crystal	case	theory	remark	nuclear quadrupole coupling constant C_Q of ¹⁷O [MHz]
amorphous InGaZnO4 (cooled at 3 K/ps)	O atom (bonded to 2 In, 1 Ga and 1 Zn; to 2 In and 2 Zn without the defect; 2.67 Å from the defect) at interstitial H (charge -1; as H on metal; nearest metals In at 1.9 Å, Zn at 1.9 Å, Zn at 2.5 Å, In at 3.2 Å and In at 3.3 Å)	LAK on r2SCAN geometries	such values missed their lab check; a learned potential made the glass; usually not the lowest form at this charge; includes a lasting rearrangement of the glass; the sign means little, as η is near 1	1.17